Crystal & Symmetry & Theory & E$_{form}$ [eV/atom] \\
\hline
hexagonal scandium platinum germanide (Sc$_5$Pt$_9$Ge$_7$) & No. 174 & r2SCAN meta-GGA & -0.97 \\
tetragonal Zr-Ag compound Zr$_3$Ag$_4$ & No. 139 & r2SCAN meta-GGA & -0.10 \\